DFT results

DFT (PBEsol) predicts that CrIrNi intermetallic [P2_1/m] (remark: without LO-TO splitting) has a highest Γ-point phonon frequency of 296 1/cm.
PET-OMat-S (machine-learned potential) gives Fe3Ni4 intermetallic [Immm] (remark: without LO-TO splitting) a highest Γ-point phonon frequency of 277 1/cm.
PET-OMat-S (machine-learned potential) predicts that RhAu4 intermetallic [I4/m] (remark: without LO-TO splitting) has a highest Γ-point phonon frequency of 148 1/cm.
SevenNet-0 (machine-learned potential) gives Sr2PtZn intermetallic [P2_1/m] (remark: without LO-TO splitting) a highest Γ-point phonon frequency of 137 1/cm.
DFT (PBEsol) predicts that Ga3Al2P4Sb [Cm] (remark: without LO-TO splitting) has a highest Γ-point phonon frequency of 435 1/cm.
DFT (PBEsol) predicts that zirconium tungsten molybdenum nitride (ZrWMoN2) [Cc] (remark: without LO-TO splitting) has a highest Γ-point phonon frequency of 618 1/cm.
SevenNet-l3i5 (machine-learned potential) gives BaV2F6 [P-31m] (remark: not the ground state; without LO-TO splitting) a highest Γ-point phonon frequency of 388 1/cm.
PET-MAD-S 1.6 (machine-learned potential) predicts that Na2ZnPH [P2_1/m] (remark: without LO-TO splitting) has a highest Γ-point phonon frequency of 1248 1/cm.
DFT (PBEsol) predicts that ScIrCoSn intermetallic [F-43m] (remark: without LO-TO splitting) has a highest Γ-point phonon frequency of 257 1/cm.
PET-OMat-S (machine-learned potential) predicts that Rb2TiCl4Br2 [I4/mmm] (remark: without LO-TO splitting) has a highest Γ-point phonon frequency of 320 1/cm.
DFT (PBEsol) predicts that KLi2SbSe4 [I-42m] (remark: without LO-TO splitting) has a highest Γ-point phonon frequency of 312 1/cm.
MACE-MPA-0 (machine-learned potential) predicts that NbRuCo [P63/mmc] (remark: without LO-TO splitting) has a highest Γ-point phonon frequency of 225 1/cm.
DFT (PBEsol) gives ZnAlAsSe [R3m] (remark: without LO-TO splitting) a highest Γ-point phonon frequency of 364 1/cm.
DFT (PBEsol) predicts that CoPdNi2 intermetallic [R3m] (remark: without LO-TO splitting) has a highest Γ-point phonon frequency of 307 1/cm.
MACE-MPA-0 (machine-learned potential) predicts that Ba4AsSe2 [Cmcm] (remark: without LO-TO splitting) has a highest Γ-point phonon frequency of 127 1/cm.
PET-OMAD-S (machine-learned potential) predicts that Pt4Ag5 [I4/mmm] (remark: without LO-TO splitting) has a highest Γ-point phonon frequency of 173 1/cm.
DFT (PBEsol) gives Mg2Cd2Se3Te [R3m] (remark: without LO-TO splitting) a highest Γ-point phonon frequency of 292 1/cm.
PET-OMat-S (machine-learned potential) predicts that MnCuGa intermetallic [P-6m2] (remark: without LO-TO splitting) has a highest Γ-point phonon frequency of 255 1/cm.
rVV10 predicts that TiSn2S2Se4 [C2/m] (remark: without LO-TO splitting) has a highest Γ-point phonon frequency of 281 1/cm.
PET-OMat-S (machine-learned potential) predicts that Cs2SCl4Br2 [I4/mmm] (remark: without LO-TO splitting) has a highest Γ-point phonon frequency of 324 1/cm.
SevenNet-0 (machine-learned potential) gives BaCuSbTe3 [P2_1/m] (remark: without LO-TO splitting) a highest Γ-point phonon frequency of 141 1/cm.
PET-OMAD-S (machine-learned potential) gives V7Mo2 [C2/m] (remark: without LO-TO splitting) a highest Γ-point phonon frequency of 272 1/cm.
DFT (PBEsol) gives Ru4RhAl5 intermetallic [P4/mmm] (remark: without LO-TO splitting) a highest Γ-point phonon frequency of 373 1/cm.
DFT (PBEsol) predicts that Ca2LuSbO6 [R-3] (remark: without LO-TO splitting) has a highest Γ-point phonon frequency of 722 1/cm.
MACE-MPA-0 (machine-learned potential) gives RhCo intermetallic [C2/m] (remark: without LO-TO splitting) a highest Γ-point phonon frequency of 215 1/cm.
MACE-MPA-0 (machine-learned potential) predicts that CrFeCo2 intermetallic [I-4m2] (remark: without LO-TO splitting) has a highest Γ-point phonon frequency of 223 1/cm.
PET-OMat-S (machine-learned potential) gives SrScCuSeTe2 [Cmcm] (remark: without LO-TO splitting) a highest Γ-point phonon frequency of 220 1/cm.
PET-OMat-S (machine-learned potential) gives Nb3Ir4Zn intermetallic [P4/mmm] (remark: without LO-TO splitting) a highest Γ-point phonon frequency of 224 1/cm.
MACE-MPA-0 (machine-learned potential) gives tungsten cobalt nickel silicide (WCoNi2Si5) [P3m1] (remark: without LO-TO splitting) a highest Γ-point phonon frequency of 343 1/cm.
PET-OMat-S (machine-learned potential) predicts that RuRh2Pt intermetallic [I4/mmm] (remark: without LO-TO splitting) has a highest Γ-point phonon frequency of 200 1/cm.
PET-MAD-S 1.6 (machine-learned potential) predicts that HfTa2Nb2 intermetallic [R-3m] (remark: without LO-TO splitting) has a highest Γ-point phonon frequency of 165 1/cm.
DFT (PBEsol) predicts that PtAg2Cu3 intermetallic [R3m] (remark: without LO-TO splitting) has a highest Γ-point phonon frequency of 248 1/cm.